DFT results

Formula; System; Method; Remark; Result
non-crystalline TiSi₂O₆; reaction Si-O + H2O → Si-OH + H-O of one molecule with one Si-O bond, at one 1.64 Å bond picked for a low product, with the attacked Si bonded to 4 O, and the leaving O to 1 Si and 1 Ti at an angle of 140° to the bond, at the transition state; r2SCAN+rVV10; a learned potential made the glass; "imaginary wavenumber with the rest of the glass held still 33 cm-1; distance from the attacked Si to the leaving O 2.29 Å; distance from the attacked Si to the molecule's O 1.73 Å; distance from the molecule's O to the transferred H 0.98 Å; distance from the leaving O to the transferred H 1.82 Å"
the aqueous equilibrium [Cr(NO3)(H2O)5]²⁺ + NO3⁻ ⇌ [Cr(NO3)2(H2O)4]⁺ + H2O; ligand, in any protonation state: nitrate; r2SCAN-D4/SMD//B3LYP-D4 with no outer waters; "the same calculation in ωB97M-V/SMD missed its lab check; the method's mean absolute error on like measurements is 10.1 log units"; log10 of the binding constant at 25 °C 4.9
SiHI₂* dissociation into SiI₂* and H* on Si-terminated Mo₃Si(110) with 5.9 preadsorbed O atoms per nm²; 1.35 nm² cell; RPBE//rev-vdW-DF2; "the layer rearranges into a higher form than its reference, and a lower one may exist; an adsorbed state may be short-lived"; reverse activation barrier from the separately adsorbed products 0.38 eV
amorphous HfO₂ with a surface OH density of 6.7 nm⁻²; "C atom (in C6H16HfN2; bonded to 3 H and C; one of 2 alike) of the adsorbed product of the step O-H* + O-Hf(NEtMe)3* → (O)2Hf(NEtMe)2* + HNEtMe (earlier: Hf(NEtMe)4 binds at O-H and loses NEtMe as HNEtMe), coverage 0.84 per nm²"; PBEsol ΔSCF on r2SCAN+rVV10 geometries; "its lab check passed, but had no case like this; one small patch, and a learned potential made the glass; the product may have lower forms"; core-level C 1s binding energy (from the vacuum level of the adsorbate-free surface, calibrated to one measured line) 289.26 eV
intermediate of the gas-phase ligand exchange Ir(cod)Cp + AlH3 → IrH(cod) + AlH2Cp; "singlet, with both the old and the new bonds; cod: 1,5-cyclooctadiene"; ωB97M-V//ωB97X-D3(BJ); not checked against measurements; enthalpy at 298 K relative to the separated reactants -66.1 kJ/mol
α-cristobalite SiO₂(101) surface with 4.9 single silanol groups per nm²; "band of the C-O stretch of O bonded to C and Hf (mixed with the Si-O stretch of O bonded to Hf and Si; the lower in wavenumber of 2 such; one mode per cell) at the reacting site after the step O-HfCl3* + iPrOH → O-HfCl2(OiPr)* + HCl (earlier: HfCl4 binds at O-H and loses Cl as HCl), 1.6 nm² cell"; DFT (PBEsol); "not checked against measurements; another conformer than in r2SCAN+rVV10; the product may have lower forms"; infrared intensity (per cell, field normal to the surface) 330 km/mol
bilayer of MoSiGeN4 (N-Si-N-Mo-N-Ge-N from the bottom) on MoSiGeN4 (N-Ge-N-Mo-N-Si-N from the bottom) in AbBcBbA CbBaBbC stacking; sites lettered from the bottom, anions in capitals; rev-vdW-DF2; not checked against measurements; "energy relative to AbBcBbA BaAcAaB stacking 47.96 meV per unit cell; interlayer spacing between the facing atomic planes 3.136 Å; interlayer shear mode of rigid layers 8.0 cm-1; interlayer breathing mode of rigid layers 27.4 cm-1"
CHCCCHO* on Ir(100); -; rev-vdW-DF2; this method missed its lab check; formation energy (against CH4(g), H2O(g) and H2(g)) 4.41 eV
amorphous In-Ga oxide (In:Ga = 1:5); "O atom (bonded to 3 Ga; 2.78 Å from the defect) at an O vacancy with two H 4.2 and 7.2 Å away (charge +2; as one H on metal and a hydroxyl; the missing O was bonded to 3 Ga; the metals nearest to the vacant site are Ga at 1.9 Å, Ga at 2.2 Å, Ga at 2.3 Å, Ga at 3.0 Å and Ga at 3.0 Å)"; HSE06 on r2SCAN geometries; "such values missed their lab check; a learned potential made the glass"; quadrupole coupling C_Q of ¹⁷O 7.07 MHz
Fe₃(CO)₉S₂(cr); molecular crystal, space group P-1, 2 formula units per primitive cell; rev-vdW-DF2; -; "mean Fe-C bond length 1.776 Å; mean Fe-S bond length 2.239 Å; mean bridged Fe-Fe distance 2.593 Å; shortest intermolecular O-C contact 3.16 Å; shortest intermolecular S-O contact 3.35 Å; shortest intermolecular O-O contact 2.99 Å"
reaction Ru(C6H6)(chd)* → Ru(C6H6)* + chd* on Ru(10-15) precovered with 5.9 NH per nm²; 1.69 nm² cell, chd: 1,3-cyclohexadiene; harmonic transition-state theory on optB88-vdW//rev-vdW-DF2; "the same calculation in rev-vdW-DF2 missed its lab check on clean surfaces' barriers; the barrier may be far too high, as the path may not begin at the reactant's lowest pose; the layer rearranges into a higher form than its reference, and a lower one may exist; the search may have missed a lower arrangement of the layer; DFT didn't follow the whole path; may be too fast, as any rise to the separated fragments isn't counted"; log10 of the reaction probability per collision from the gas (300 °C, if the layer doesn't block it) 0.0
diamond cubic Si; vanadium in an interstitial position neighboring Au at a substitutional site, charge -1, spin 3/2, about C3v symmetry, nucleus: Si with 4 Si at 2.34 to 2.36 Å, 5.97 Å from the atom with the most spin, mean of 3 alike; HSE06 hybrid DFT; sensitive to the k-mesh; "net spin on the atom (in its Voronoi cell) 0.010 electrons; net s spin on the atom (in its PAW sphere) 0.002 electrons; net p spin on the atom (in its PAW sphere) 0.003 electrons"